Computed values

Crystal	Case	Theory	Remark	Result
reaction Ru(cymene)(tmm)* → Ru(cymene)* + tmm* on Ru(0001) precovered with 3.8 NH per nm²	1.59 nm² cell, cymene: p-cymene, tmm: trimethylenemethane	RPBE//rev-vdW-DF2	the path may rise further; only an estimate, as no saddle converged; the reactant is unbound in this method, so this means little	activation energy from the adsorbed reactant 0.89 eV
reaction Ni(CH3NC(CH3)NCH2)(Me-amd)* → Ni(Me-amd)* + CH3NC(CH3)NCH2* on Al-terminated Ni2Al3(10-11)	Me-amd: N,N'-dimethylacetamidinate	RPBE//rev-vdW-DF2	-	activation energy from the adsorbed reactant 0.57 eV
formation of 2 NH2* from N2H4* on Rh(211) with acac preadsorbed at an areal density of 1.7 nm⁻²	1.78 nm² cell, acac: acetylacetonate	r2SCAN+rVV10//rev-vdW-DF2	the same calculation in rev-vdW-DF2 missed its lab check on clean surfaces' barriers; the slab's lower magnetic state isn't used	activation energy from the adsorbed reactant 0.59 eV; E_a of the reverse step, with the products adsorbed apart as the reference 2.60 eV
reaction Al(N(CH3)2)2F* → Al(N(CH3)2)F* + N(CH3)2* on Al-terminated D023-ZrAl3(110)	-	RPBE//rev-vdW-DF2	-	activation energy from the adsorbed reactant 0.77 eV; apparent activation barrier, referenced to the gas-phase reactant -0.93 eV
elementary step MoBr4* → MoBr3* + Br* on the Si termination of Mo3Si(110) at 14.8 nm⁻² H precoverage	periodic surface cell of 1.35 square nanometres	RPBE//rev-vdW-DF2	the layer rearranges into a higher form than its reference, and a lower one may exist; an adsorbed state may be short-lived	activation energy from the adsorbed reactant 0.44 eV
reaction Ir(C2H4)2(acac)* → Ir(C2H4)2* + acac* on Ir(111) precovered with 15.5 Zn per nm²	1.61 nm² cell, acac: acetylacetonate	r2SCAN+rVV10//rev-vdW-DF2	the same calculation in rev-vdW-DF2 missed its lab check on clean surfaces' barriers; the barrier may be far too high, as the path may not begin at the reactant's lowest pose; the saddle is mainly another motion than the bond's breaking	activation energy from the adsorbed reactant 0.37 eV; apparent activation barrier, referenced to the gas-phase reactant -0.67 eV
reaction HfH(cyclo[CCHCHCHCH])(NH)* → HfH(cyclo[CCHCHCHCH])* + NH* on Hf/N-terminated HfN(100)	-	optB88-vdW//rev-vdW-DF2	the same calculation in rev-vdW-DF2 missed its lab check	activation energy from the adsorbed reactant 2.24 eV
reaction Ni(CH2CHCH2)(Cp)* → Ni(CH2CCH2)(Cp)* + H* on Ni-terminated δ-Ni2Si(100) (axes b < a < c)	-	optB88-vdW//rev-vdW-DF2	the same calculation in rev-vdW-DF2 missed its lab check; an adsorbate's ring lies on the surface, and has nearly left its metal; the barrier may be too low, as DFT didn't follow the whole path; DFT didn't follow the whole path	activation energy from the adsorbed reactant 1.65 eV